| Compound | Space group | Case | Method | Result |
|---|---|---|---|---|
| orthorhombic tridymite (silicon(IV) oxide) | C222_1 | under biaxial strain of +2.4% in the (001) plane, other dimensions fixed | non-SCC DFTB (tight binding) | energy relative to the unstrained cell 3.884 meV/atom; mean in-plane stress, positive in tension 1.882 GPa |
| CdZn2O3 (cadmium zinc oxide) | P6_3mc | uniaxial strain ε = +1.6% along [0001] | PET-OMAD-S (machine-learned potential) | energy relative to the unstrained cell 1.395 meV/atom; uniaxial stress, positive in tension 2.202 GPa |
| Si2GeN4 | P2_1/m | under biaxial strain of +2.4% in the (100) plane, other dimensions fixed | GFN1-xTB (tight binding) | mean electron effective mass 0.88 m_e |
| MgCuPBr | P4/mmm | - | PET-OMat-S (machine-learned potential) | lowest optical phonon at the zone centre (negative if imaginary) 50.80 cm⁻¹ |
| SnMoS4 (tin molybdenum sulfide) | Imma | - | PBEsol | lattice constant a 6.545 Å; lattice constant b 7.548 Å; lattice constant c 10.61 Å; density 4.347 g/cm³; mean distance to the nearest neighbour 2.427 Å; shortest distance from Mo to its first shell of neighbours 2.375 Å |
| intermetallic Ta2IrCo5 | Amm2 | - | PBEsol | density of states within about 0.2 eV of the Fermi level 0.870 states/eV per atom |
| intermetallic CoAl2 | P-3m1 | NSP calculation | PBE | density of states within about 0.4 eV of the Fermi level 0.714 states/eV per atom; energy relative to the ferromagnetic start 14.71 meV per Co atom |
| intermetallic NiFe | C2/m | - | optB86b-vdW | calculated band gap 0.00 eV |